First-principles data

According to transition-state theory on rev-vdW-DF2//r2SCAN+rVV10, H2 adsorbed on bare (10-10) face of ruthenium (0.92 nm² cell) (remark: this method missed its lab check on desorption; its electronic state is in doubt; r2SCAN+rVV10's magnetism here may be an artefact; the adsorbed molecule has a nearly broken bond) has a Arrhenius activation energy of molecular desorption (250 °C) of 0.54 eV, a log10 of the rate constant of molecular desorption in s⁻¹ (150 °C) of 8.0, a log10 of the rate constant of molecular desorption in s⁻¹ (250 °C) of 9.3, a log10 of the rate constant of molecular desorption in s⁻¹ (350 °C) of 10.1 and a log10 of the rate constant of molecular desorption in s⁻¹ (450 °C) of 10.7.
At the transition-state theory on ωB97M-V//r2SCAN+rVV10 level, HfCl4 adsorbed on a full inhibitor layer of dichlorodimethylsilane (bound by SiMe2Cl2 + H* → SiC2H6Cl* + HCl; 2.8 per nm²), less one molecule per cell, on amorphous SiO2 with 4.1 OH per nm² (1.45 nm² cell) (remark: not checked against measurements; one patch of a glass that a learned potential made; the slab has a lower form; with estimated vibrations) shows a Arrhenius activation energy of molecular desorption (250 °C) of 1.01 eV, a log10 of the rate constant of molecular desorption in s⁻¹ (150 °C) of 5.6, a log10 of the rate constant of molecular desorption in s⁻¹ (250 °C) of 7.9 and a log10 of the rate constant of molecular desorption in s⁻¹ (350 °C) of 9.5.
At the transition-state theory on rev-vdW-DF2//r2SCAN+rVV10 level, isopropanol adsorbed on bare (110) face of tungsten (1.13 nm² cell) (remark: this method missed its lab check on desorption) shows a Arrhenius activation energy of molecular desorption (250 °C) of 0.94 eV, a log10 of the rate constant of molecular desorption in s⁻¹ (150 °C) of 5.1, a log10 of the rate constant of molecular desorption in s⁻¹ (250 °C) of 7.3, a log10 of the rate constant of molecular desorption in s⁻¹ (350 °C) of 8.7 and a log10 of the rate constant of molecular desorption in s⁻¹ (450 °C) of 9.7.
At the transition-state theory on rev-vdW-DF2//r2SCAN+rVV10 level, methoxo(methyl)bis(methylcyclopentadienyl)hafnium adsorbed on a full inhibitor layer of acetic acid (bound by AcOH + NH2* → C2H3O2* + NH3; 4.3 per nm²) on amorphous Si<sub>3</sub>N<sub>4</sub> film surface with NH<sub>2</sub> and NH site densities of 4.3 and 4.3 nm⁻², respectively (1.16 nm² cell) (remark: not checked against measurements; one patch of a glass that a learned potential made; the slab has a lower form; with estimated vibrations) shows a Arrhenius activation energy of molecular desorption (250 °C) of 0.63 eV, a log10 of the rate constant of molecular desorption in s⁻¹ (150 °C) of 11.2 and a log10 of the rate constant of molecular desorption in s⁻¹ (250 °C) of 12.7.
According to transition-state theory on r2SCAN+rVV10, RuO4 adsorbed on a full inhibitor layer of 1,2,4-triazole (bound by triazole → C2H2N3* + ½ H2; 5.6 per nm²), less one molecule per cell, on bare (100) face of TiN (1.78 nm² cell) (remark: not checked against measurements; with estimated vibrations) has a Arrhenius activation energy of molecular desorption (250 °C) of 5.53 eV, a log10 of the prefactor of molecular desorption in s⁻¹ (250 °C) of 17.8, a log10 of the rate constant of molecular desorption in s⁻¹ (150 °C) of -48.1, a log10 of the rate constant of molecular desorption in s⁻¹ (250 °C) of -35.5 and a log10 of the rate constant of molecular desorption in s⁻¹ (350 °C) of -26.9.
At the transition-state theory on optB88-vdW//r2SCAN+rVV10 level, 2,2,6,6-tetramethyl-3,5-heptanedione (enol) adsorbed on bare (110) face of molybdenum (1.54 nm² cell) (remark: not checked against measurements) shows a Arrhenius activation energy of molecular desorption (250 °C) of 2.76 eV, a log10 of the rate constant of molecular desorption in s⁻¹ (150 °C) of -13.1, a log10 of the rate constant of molecular desorption in s⁻¹ (250 °C) of -6.8, a log10 of the rate constant of molecular desorption in s⁻¹ (350 °C) of -2.5 and a log10 of the rate constant of molecular desorption in s⁻¹ (450 °C) of 0.5.
According to transition-state theory on HSE06-D3(BJ)//r2SCAN+rVV10, HfCl4 adsorbed on a full inhibitor layer of acetylacetone (enol) (bound by Hacac + OH* → C5H7O2* + H2O; 3.6 per nm²) on amorphous Al<sub>2</sub>O<sub>3</sub> with 7.2 OH/nm² (1.11 nm² cell) (remark: not checked against measurements; one patch of a glass that a learned potential made; the slab has a lower form; with estimated vibrations) has a Arrhenius activation energy of molecular desorption (250 °C) of 1.61 eV, a log10 of the rate constant of molecular desorption in s⁻¹ (150 °C) of -2.1, a log10 of the rate constant of molecular desorption in s⁻¹ (250 °C) of 1.6 and a log10 of the rate constant of molecular desorption in s⁻¹ (350 °C) of 4.0.
At the transition-state theory on ωB97M-V//r2SCAN+rVV10 level, WF6 adsorbed on amorphous HfO<sub>2</sub> with 6.7 OH/nm² (1.19 nm² cell) (remark: not checked against measurements; includes a rearrangement of the surface; one patch of a glass that a learned potential made) shows a Arrhenius activation energy of molecular desorption (250 °C) of 2.34 eV, a log10 of the rate constant of molecular desorption in s⁻¹ (150 °C) of -10.5, a log10 of the rate constant of molecular desorption in s⁻¹ (250 °C) of -5.2, a log10 of the rate constant of molecular desorption in s⁻¹ (350 °C) of -1.6 and a log10 of the rate constant of molecular desorption in s⁻¹ (450 °C) of 1.0.
According to transition-state theory on r2SCAN+rVV10, tetrakis(dimethylamido)hafnium adsorbed on a full inhibitor layer of butyl(dimethylamino)dimethylsilane (bound by SiMe2(nBu)(NMe2) → SiC8H20N* + ½ H2; 1.3 per nm²), less one molecule per cell, on bare (111) face of copper (1.48 nm² cell) (remark: not checked against measurements; with estimated vibrations) has a Arrhenius activation energy of molecular desorption (250 °C) of 1.38 eV, a log10 of the prefactor of molecular desorption in s⁻¹ (250 °C) of 22.3, a log10 of the rate constant of molecular desorption in s⁻¹ (150 °C) of 5.9, a log10 of the rate constant of molecular desorption in s⁻¹ (250 °C) of 9.0 and a log10 of the rate constant of molecular desorption in s⁻¹ (350 °C) of 11.1.